Formula & Space group & System & Method & Remark & Result \\
\hline
C40 NbSi2 & P6422 & - & r2SCAN+rVV10//rev-vdW-DF2 & not checked against measurements & G$_f$ at 200 °C (harmonic phonon calculation) -0.547 eV atom⁻¹; G$_f$ at 300 °C (harmonic phonon calculation) -0.544 eV atom⁻¹; G$_f$ at 400 °C (harmonic phonon calculation) -0.541 eV atom⁻¹ \\
bare Cu(111) & - & reaction HfCp(NMe2)3 → Hf(C5H5)(NMe2)2* + NMe2* (HfCp(NMe2)3 = (cyclopentadienyl)tris(dimethylamido)hafnium) at a full inhibitor layer of butylphosphonic acid (bound by BuPO3H2 → PC4H10O3* + ½ H2; 5.4 per nm²), 1.48 nm² cell, gas at 10 Pa & transition-state theory on optB88-vdW//r2SCAN+rVV10 & not checked against measurements; a surface atom is drawn up, over an unknown barrier; from a constrained structure, not a true saddle; its electronic state is in doubt; the final products' energy is unknown; the inhibitors move aside, over an unknown barrier; with estimated vibrations & log10(net TOF / s⁻¹) at 150 °C, without competing reactions -37.9; log10(net TOF / s⁻¹) at 250 °C, without competing reactions -31.7; log10(net TOF / s⁻¹) at 350 °C, without competing reactions -27.5 \\
gas-phase negative ion formation via e⁻ + CBr$_2$I → CBrI + Br⁻ & - & - & CCSD(T)//ωB97X-D3(BJ) & not checked against measurements & reaction threshold energy from thermochemistry at 0 K -0.96 eV \\
otherwise H-covered Ge(001)-2×1 & - & reaction SnH3* → SnH* + H2(g) (elimination from an adsorbed fragment; the group's H leaves with one of its own H atoms) at the two atoms of one dimer (Ge-SnH3 and Ge-H), 2.56 nm² cell & RPBE//r2SCAN+rVV10 & not checked against measurements; a higher saddle may lie on the way; a lower path may exist; the surface rearranged as it relaxed & activation barrier 1.26 eV; E$_b$,rev referenced to the adsorbed products 0.94 eV \\
LaNi & Cmcm & r2SCAN structure, axes a < c < b & LAK & - & mean Fermi velocity v$_F$ 4.87 ×10⁵ m/s \\
dried amorphous SiO2, with strained, exposed Si and 1.4 free OH per nm² & - & GeH4 adsorbed, 1.45 nm² cell & transition-state theory on r2SCAN+rVV10 & not checked against measurements; one patch of a glass that a learned potential made; the slab has a lower form & Arrhenius desorption activation energy of the intact molecule at 250 °C 0.19 eV; log10 of the prefactor of molecular desorption in s⁻¹ at 250 °C 14.0; log10 of the rate constant for non-dissociative desorption in s⁻¹ at 150 °C 11.7; log10 of the rate constant for non-dissociative desorption in s⁻¹ at 250 °C 12.2; log10 of the rate constant for non-dissociative desorption in s⁻¹ at 350 °C 12.5; log10 of the rate constant for non-dissociative desorption in s⁻¹ at 450 °C 12.6 \\
SiH2OC(CH3)(CHC(CH3)(O)) adsorbed on Mo(321) & - & - & r2SCAN+rVV10//rev-vdW-DF2 & the same calculation in rev-vdW-DF2 missed its lab check & ΔE$_{form}$ (ref. CH$_4$(g), H$_2$O(g), SiH$_4$(g), H$_2$(g)) 0.42 eV \\
monoclinic InGaZnO$_4$ (IGZO) & P2/m & rhenium replacing gallium, with its cations ordered, net spin 1 μB at charge +3 and 2 μB at charge +2 & HISS & such values missed their lab check & emission FWHM at 0 K for electron capture in charge state +3 0.55 eV \\
supported cluster of 3 tantalum atoms on bare β-Mo$_2$N(001) & - & lowest form found, unreacted with the surface & r2SCAN+rVV10 & this method missed its lab check; rests on an intact structure that is metastable against reacting with the surface; the slab's magnetism may be an artefact & −E$_{form}$ per atom of the adsorbed cluster, relative to isolated adatoms (positive = stable) 0.51 eV; dissociation energy for loss of one atom as an isolated adatom 0.95 eV; ΔE per atom relative to bulk metal 1.51 eV; E$_{bind}$ per atom, free-atom reference (positive = stable) 6.80 eV \\
Ru-site Ag in amorphous Ru$_{80}$P$_{20}$ & - & mean over sites & PBEsol on r2SCAN geometries & the same calculation in r2SCAN missed its lab check; a learned potential made the glass; sites were chosen for an easy hop of the host's atom & vacancy-mechanism activation energy referenced to Ru self-diffusion, ΔE$_m$ − E$_b$ with E$_b$ positive for attraction -0.80 eV \\
Se vacancy with added 2 F near the interface of amorphous HfO2 on monolayer WSe2 & - & 1.6 Å into the monolayer WSe2 from interface 1 & HSE06+D3(BJ) & one site in one model; not checked against measurements & E$_{bind}$(2 F) referenced to free atoms, positive for binding, q = 0 for both initial and final states 9.33 eV; E$_{bind}$(2 F) referenced to free atoms, positive for binding, q = -1 for both initial and final states 9.47 eV; E$_{bind}$(2 F) referenced to free atoms, positive for binding, q = -2 for both initial and final states 9.54 eV; binding energy (positive if bound) relative to 2 free F atoms (Fermi level at the VBM of monolayer WSe2) 9.33 eV; binding energy (positive if bound) relative to 2 free F atoms (Fermi level at mid-gap of monolayer WSe2) 9.33 eV; binding energy (positive if bound) relative to 2 free F atoms (Fermi level at the CBM of monolayer WSe2) 9.54 eV \\
amorphous InGaZnO_x (In/Ga/Zn molar ratio 2/1/1) & - & Ga atom (bonded to 4 O; 3.94 Å from the defect) at an O vacancy holding one H (charge -1; as H on metal; the missing O was bonded to 3 In and 1 Ga; nearest metals In at 1.8 Å, In at 2.4 Å, Ga at 2.6 Å, In at 3.5 Å and In at 3.6 Å) & r²SCAN & not checked against measurements; a learned potential made the glass; it may ionize in a larger cell; metals trap two of the electrons, and in HSE06 such forms are almost never as stable as charge +1; includes a lasting rearrangement of the glass; without the cell's charged background, about 0.2 eV higher per unit of positive charge; with the core hole its sign may differ & initial-state contribution to the Ga 1s binding energy shift from the average over Ga atoms in the defect-free film -0.16 eV; initial-state ΔBE(Ga 1s) vs. the same atom without the defect -0.08 eV \\
otherwise H-terminated Si(001)-(2×1) with nonrebonded SB steps & - & reaction PH2* + H* → PH* + H2(g) (elimination from an adsorbed fragment; the group's H leaves with the other site's H, and its P atom bonds to that site) at two neighbouring atoms of a step's edge (Si-PH2 and Si-H), 4.73 nm² cell & transition-state theory on RPBE//r2SCAN+rVV10 & not checked against measurements & log10 of k in 1/s for the activated step at a temperature of 400 °C -2.7; log10 of k in 1/s for the activated step at a temperature of 600 °C 1.1; log10 of k in 1/s for the activated step at a temperature of 800 °C 3.5; log10 of k in 1/s for the activated step at a temperature of 1000 °C 5.2 \\
Ru & P63/mmc & cleavage through a sheet of Ti on Ru sites in the (0001) plane, 3.95 Ti per nm² or 1 per 4 primitive cells of the plane, neutral cell, cut between atomic planes 2.13 Å apart & r²SCAN & - & traction at a rigid opening displacement of 0.25 Å 30.4 GPa; traction at a rigid opening displacement of 0.45 Å 37.2 GPa; traction at a rigid opening displacement of 0.55 Å 37.8 GPa; traction at a rigid opening displacement of 0.65 Å 37.3 GPa; traction at a rigid opening displacement of 0.9 Å 33.3 GPa; traction at a rigid opening displacement of 1.4 Å 21.6 GPa \\
gaseous MoCl2(NH2) & - & name: amidodichloromolybdenum & ωB97X-D3(BJ) & - & Mo–Cl interatomic distance (central atom to ligand) 2.272 Å; Mo–N separation 1.897 Å; bond angle ∠(Cl–Mo–Cl) 125 °; Cl-Mo-N bond angle 118 ° \\
the gas-phase ligand exchange TaBr5 + SiCl4 → TaBr4Cl + SiBrCl3 & - & - & CCSD(T)//ωB97X-D3(BJ) & not checked against measurements & enthalpy of reaction at 298 K 5.8 kJ/mol \\
amorphous Si$_3$N$_4$ with F and NH surface densities of 4.3 and 4.3 nm⁻², respectively & - & etch step (*N)2SiF2 + HF(g) + NH3(g) → (*N)SiF3 + *NH + NH3(g) (HF breaking the Si-N back bond, with NH3 as the proton's relay; once the site has reacted with 1 HF), at the Si that starts bonded to F at 1.58, F at 1.58, N at 1.72 and N at 1.74 Å, whose 1.72 Å bond breaks, 1.16 nm² cell & RPBE//r2SCAN+rVV10 & not checked against measurements; a better way to the gas may need less; its edge-sharing tetrahedra may be unusually reactive; one patch of a glass that a learned potential made; one site of one small amorphous model; the surface is metastable, as it has a lower form & E$_{des}$ of the gaseous product 0.14 eV \\
fcc Ir Σ11 (113)[1$\bar{1}$0] symmetric tilt GB with P at the boundary & - & substituting for Ir, 2.72 solute atoms per nm² & PBEsol + SOC + Landauer transport & the same calculation in r2SCAN missed its lab check on pure metals' clean boundaries; the solute changed the boundary's structure; may not be converged & added area-specific resistance vs. the undoped boundary 0.179 fΩ m²; area-normalized resistance 0.508 fΩ m²; electron reflection coefficient R (mean) 49.6 %; Landauer G/A 0.9769 ×10¹⁵ S/m² \\
O vacancy near the interface of monoclinic HfO$_2$ with its (001) face on amorphous SiO$_2$ & - & 3.5 Å into the amorphous SiO2 from interface 2, at a site bonded to 2 Si & HISS & one site in one model; shallow levels aren't counted; includes a wider rearrangement of the stack & thermodynamically stable charge state at E$_F$ = E$_{VBM}$ of monoclinic HfO$_2$ 2 e; stable charge state at E$_F$ = E$_{CBM}$ of monoclinic HfO$_2$ 0.00 e \\
gas-phase dissociation SnMe(OMe)2 → Sn(OMe)2 + CH3 & - & - & PBE0-D3(BJ)//ωB97X-D3(BJ) & not checked against measurements & bond dissociation energy D_0 0.82 eV \\
tetragonal CdHg$_2$ & I4/mmm & r2SCAN structure & r2SCAN + SOC + Boltzmann transport with a constant mean free path & not checked against measurements; the lattice has imaginary phonons at 295 K in one or more functionals & relative resistivity change in a transverse magnetic field (orbital effect, averaged over three axes, B times mean free path of 100 T nm) 1.7 %; relative resistivity change in a transverse magnetic field (orbital effect, averaged over three axes, B times mean free path of 1000 T nm) 40 %; relative resistivity change from orbital motion in a longitudinal magnetic field, averaged over three axes at Bℓ = 100 T nm 1.2 %; relative resistivity change from orbital motion in a longitudinal magnetic field, averaged over three axes at Bℓ = 1000 T nm 22 % \\
isolated slab with 6 metal-atom layers built from bulk non-polar Pbcn ZrO$_2$ in the (001) orientation & - & indexed on a 5.0 × 5.6 × 5.2 Å cell, with 2 H2O taken up on each face per 28 Å² cell & r2SCAN+rVV10 & not checked against measurements; the Pbcn crystal isn't quite a minimum; it may have no barrier to the lower form; only metastable & mean bond distance from surface O to its 3 nearest-neighbor cations 2.11 Å; average Bader charge of 3-fold coordinated surface O -1.34 e; average metal–OH bond length of surface μ_1-OH 2.06 Å; avg. OH Bader charge (at the surface, bound to 1 cation) -0.68 e; average M–OH bond length for surface OH coordinated to 2 cations 2.15 Å; average net charge from Bader analysis of surface OH attached to 2 metal centers -0.69 e \\
a-GaZnO (Ga:Zn = 1:1) & - & Zn atom (bonded to 3 O; to 4 O without the defect; 2.65 Å from the defect) at an O vacancy (charge +2; the missing O was bonded to 1 Ga and 3 Zn; nearest metals Ga at 2.5 Å, Zn at 2.6 Å, Zn at 2.7 Å, Zn at 2.8 Å and Ga at 3.6 Å) & LAK on r2SCAN geometries & such values missed their lab check; a learned potential made the glass; includes a lasting rearrangement of the glass & electric quadrupole interaction constant C_Q(⁶⁷Zn) 52.7 MHz \\
Ru_Mo-V_S defect pair in a free-standing 2H-MoS$_2$ monolayer & - & - & r2SCAN+rVV10 & such values missed their lab check & transition level ε(1+/0) measured from the VBM 0.27 eV; transition level ε(1+/0) measured down from the CBM 1.50 eV; vacuum-referenced (+1/0) charge transition level -5.89 eV; transition level ε(0/1-) measured from the VBM 1.62 eV; transition level ε(0/1-) measured down from the CBM 0.15 eV; vacuum-referenced (0/-1) charge transition level -4.54 eV \\